Calculated properties

Experimentally, BaTiO3 (P4mm) has an electron affinity of 3.82 eV.
Q: What does HSE06 give for 6H-BaTiO<sub>3</sub>(10-12) surface (terminated by 2 O, with BaO (out of Ba<sub>4</sub>O<sub>4</sub>), Ti and O beneath, from the bulk band edges)?
A: The electron affinity is 3.35 eV.

Task: estimate the HSE06 result for Sr<sub>2</sub>SiS<sub>4</sub>(001) surface (space group #11) (Sr-terminated, with S beneath, from the bulk band edges).
Answer: electron affinity 0.91 eV

Q: What does r2SCAN+rVV10 give for KPdPS<sub>4</sub>(102) surface (space group #136) (terminated by half a plane of P, with S beneath, from the bulk band edges)?
A: The electron affinity is 3.85 eV.

Task: estimate the HSE06 result for YAl<sub>3</sub>C<sub>3</sub>(10-10) surface (space group #194) (terminated by Al<sub>2</sub>C (out of Al<sub>3</sub>C<sub>3</sub>), with AlC<sub>2</sub> (out of Al<sub>3</sub>C<sub>3</sub>) and 2 Y beneath, from the bulk band edges).
Answer: electron affinity 3.34 eV

Task: estimate the HSE06 result for Fe<sub>2</sub>TiSi(111) surface (space group #225) (Ti-terminated, with Fe beneath, from the bulk band edges).
Answer: electron affinity 1.47 eV

Task: estimate the HSE06 result for ordered Hg<sub>0.5</sub>Cd<sub>0.5</sub>Se<sub>0.5</sub>S<sub>0.5</sub>(11-20) surface (space group #160) (HgCdSeS-terminated, with HgCdSeS beneath, from the bulk band edges).
Answer: electron affinity 5.15 eV

Task: estimate the r2SCAN result for LaAu<sub>2</sub>(SO<sub>4</sub>)<sub>4</sub>(10-1) surface (space group #12) (terminated by 2 O, with 2 O, 2 O and 2 S beneath, from the bulk band edges).
Answer: electron affinity 6.27 eV

Q: What does r2SCAN+rVV10 give for CsSeCN(100) surface (space group #62) (Se-terminated, with CsC beneath, from the bulk band edges)?
A: The electron affinity is 1.34 eV.

Task: estimate the HSE06 result for InSiTe<sub>3</sub>(10-11) surface (space group #162) (Te-terminated, with In beneath, from the bulk band edges).
Answer: electron affinity 4.61 eV

Q: What does r2SCAN give for FeRuO<sub>4</sub>(11-1) surface (space group #14) (O-terminated, with FeRuO<sub>2</sub> beneath, from the bulk band edges)?
A: The electron affinity is 6.28 eV.

Task: estimate the HSE06 result for Sr<sub>2</sub>ZnBiP(001) surface (space group #11) (Sr-terminated, with Bi beneath, from the bulk band edges).
Answer: electron affinity 1.56 eV

Q: What does HSE06 give for PtSnSe(010) surface (space group #29) (Se-terminated, with Pt beneath, from the bulk band edges)?
A: The electron affinity is 5.12 eV.

Task: estimate the HSE06 result for the (101) surface of K3LiSi4 (space group Pnma) (ending in 2 K over K, from the bulk band edges).
Answer: electron affinity 0.85 eV

Q: What does HSE06 give for Na<sub>3</sub>La<sub>9</sub>O<sub>3</sub>(BO<sub>3</sub>)<sub>8</sub>(10-12) surface (space group #189) (terminated by O (out of O<sub>2</sub>B), with half a plane of O, LaO, OB (out of O<sub>2</sub>B) and NaLaO<sub>4</sub>B<sub>2</sub> beneath, from the bulk band edges)?
A: The electron affinity is 0.65 eV.

Task: estimate the HSE06 result for AsSe<sub>2</sub>(001) surface (space group #12) (Se-terminated, with AsSe beneath, from the bulk band edges).
Answer: electron affinity 3.97 eV

Q: What does HSE06 give for the (100) surface of TiSnO3 (space group P21/m) (ending in Sn over O, from the bulk band edges)?
A: The electron affinity is 2.49 eV.

Q: What does r2SCAN+rVV10 give for Ba<sub>2</sub>In<sub>5</sub>P<sub>5</sub>(102) surface (space group #62) (terminated by 2 In, with 2 P beneath, from the bulk band edges)?
A: The electron affinity is 2.99 eV.

Q: What does HSE06 give for ordered GeTe<sub>0.8</sub>S<sub>0.2</sub>(010) surface (space group #44) (Te-terminated, with Ge beneath, from the bulk band edges)?
A: The electron affinity is 3.94 eV.

Q: What does HSE06 give for ZnSO<sub>4</sub>(110) surface (space group #62) (O-terminated, with O and O beneath, from the bulk band edges)?
A: The electron affinity is 2.69 eV.

Task: estimate the r2SCAN result for the (101) surface of Hf2Pd2InSb (space group I-42d) (ending in HfSb over Pd, from the bulk band edges).
Answer: electron affinity 3.72 eV

Q: What does HSE06 give for NiCr<sub>2</sub>Se<sub>4</sub>(20-1) surface (space group #12) (Se-terminated, with Cr beneath, from the bulk band edges)?
A: The electron affinity is 4.66 eV.

Task: estimate the r2SCAN result for LiBiF<sub>6</sub>(10-14) surface (space group #148) (terminated by half a plane of F, with half a plane of F and LiBiF<sub>2</sub> beneath, from the bulk band edges).
Answer: electron affinity 7.40 eV

Task: estimate the HSE06 result for BaY<sub>2</sub>CoO<sub>5</sub>(100) surface (space group #62) (terminated by 2 O, with Y beneath, from the bulk band edges).
Answer: electron affinity 1.03 eV

Q: What does r2SCAN+U give for WOF<sub>3</sub>(100) surface (space group #19) (terminated by F (out of OF), with F, F, W, O (out of OF), OF, W, F, F, F, F, W, OF and OF beneath, from the bulk band edges)?
A: The electron affinity is 6.87 eV.

Task: estimate the r2SCAN+U result for spinel MnFe<sub>2</sub>O<sub>4</sub>(100) surface (space group #227) (terminated by half a plane of Mn, with 2 O beneath, from the bulk band edges).
Answer: electron affinity 3.96 eV

Task: estimate the HSE06 result for the (100) surface of Sr2NF (space group Fd-3m) (ending in Sr over NF, from the bulk band edges).
Answer: electron affinity 0.52 eV

Task: estimate the r2SCAN result for Ba<sub>4</sub>Ir<sub>3</sub>TaO<sub>12</sub>(10-14) surface (space group #166) (terminated by half a plane of Ba<sub>2</sub>O<sub>2</sub>, with Ir beneath, from the bulk band edges).
Answer: electron affinity 3.19 eV

Q: What does HSE06 give for Cs<sub>3</sub>PuO<sub>4</sub>(OH)<sub>2</sub>·3H<sub>2</sub>O(100) surface (space group #15) (terminated by half a plane of CsO, with H beneath, from the bulk band edges)?
A: The electron affinity is 2.26 eV.

Task: estimate the r2SCAN+rVV10 result for the (010) surface of Ba2SiTe4 (space group P21/m) (ending in Te over Ba2SiTe2, from the bulk band edges).
Answer: electron affinity 3.82 eV

Q: What does r2SCAN give for Sr<sub>2</sub>Cu<sub>2</sub>CoO<sub>2</sub>S<sub>2</sub>(103) surface (space group #139) (Sr-terminated, with Cu beneath, from the bulk band edges)?
A: The electron affinity is 1.65 eV.

Q: What does r2SCAN give for the (001) surface of β-La2WO6 (space group P212121) (ending in O over O and 2 O, from the bulk band edges)?
A: The electron affinity is 2.14 eV.

Task: estimate the HSE06 result for the (111) surface of Ba4InIrO8 (space group Cmmm) (ending in O over 2 Ba, from the bulk band edges).
Answer: electron affinity 1.88 eV